Calculated properties

According to r2SCAN meta-GGA, the [1$\bar{1}$00] symmetric tilt grain boundary with boundary plane (22$\bar{4}$1) in hcp Ti has a smallest distance between two Ti atoms of 2.65 Å.
According to r²SCAN on r²SCAN+rVV10 geometries, a B atom (in BClH2N; bonded to N and Cl, and to N of the surface) of the adsorbed product of the step N-BCl2* + NH3 → N-BCl(NH2)* + HCl (earlier: BCl3 binds at N-H and loses Cl as HCl) on β-Si3N4(0001) with 6.0 NH2 and 6.0 NH per nm² (coverage 0.67 per nm²) (remark: the product may have lower forms) has a B Bader charge (ground state) of 2.19 e, a B Bader charge (core-hole state, incl. hole charge) of 1.29 e and a ΔN$_{Bader}$ of the adsorbate (core-hole state minus ground state, overestimates charge transfer) of 0.72.
According to optB88-vdW//rev-vdW-DF2, the reaction Ti(CH3CH(CH3)OH)(CH3CH(CH3)O)(NH2)* → Ti(CH3CH(CH3)O)(NH2)* + CH3CH(CH3)OH* on N/Ti-terminated TiN(100) (remark: this method puts whole depositions too far uphill) has a reaction energy relative to isolated adsorbed species, without coadsorbate interactions of 0.07 eV.
According to transition-state theory on PBEsol with r²SCAN+rVV10's prefactor, an isolated Mo adatom at a close-packed step edge of Cu(100) (remark: the same calculation in r2SCAN+rVV10 missed its lab check on barriers; the adatom is metastable, as it's lower once it enters or rearranges the surface) has a rate constant k(25 °C) per path for terrace hops of 250 s⁻¹, a rate constant k(100 °C) per path for terrace hops of 26000 s⁻¹, a rate constant k(250 °C) per path for terrace hops of 5.1e+06 s⁻¹ and a rate constant k(400 °C) per path for terrace hops of 9.6e+07 s⁻¹.
At the rev-vdW-DF2//r²SCAN+rVV10 level, aniline adsorbed on bare α-MoO3(010) (coverage 0.77 per nm², intact) (remark: the gap nearly closes, so it's sensitive to the cell and method) shows an adsorption energy E$_{ads}$ (negative = exothermic) of -0.76 eV.
At the rev-vdW-DF2//r²SCAN+rVV10 level, the reaction H2Se(g) → SeH* + H* (dissociative adsorption) at two bonded surface atoms (bare Ge and bare Ge) on hydrogen-passivated germanium (110) surface outside the reaction site (1.36 nm² cell) (remark: not checked against measurements) shows a pre-reaction adsorption energy, negative when bound of -0.62 eV and a reaction energy relative to the separated reactants of -1.63 eV.
At the B2GP-PLYP-D3(BJ)//ωB97X-D3(BJ) level, the reaction CF$_{3}$CH$_{2}$OH(g) + e⁻ → CF$_{3}$CHOH⁺(g) + H⁻(g) + e⁻ (parent molecule: 2,2,2-trifluoroethanol) (remark: not checked against measurements) shows a reaction threshold energy from thermochemistry at 0 K of 11.70 eV.
At the DFT (PBEsol) level, the band of the Si-Si stretch of Si bonded to three C and Si (mixed with the motion of the slab's own bonds; one mode per cell) at the reacting site after the step Si-H* + SiMe3(NMe2) → Si-SiMe3* + HNMe2 on Si(111), with one H on each top Si atom (1.2 nm² cell) (remark: not checked against measurements; the product may have lower forms; less sure, as it couples to atoms that were held) shows an I$_{IR}$ per cell (E ⊥ surface) of 0.4 km/mol.